Simulation summary

DFT-LDA predicts that Cd2Zn2SSe2Te (Amm2) has a transverse wave speed cT in a polycrystalline solid of 1.980 km s⁻¹ and an elastic Debye temperature θD of 226.0 K.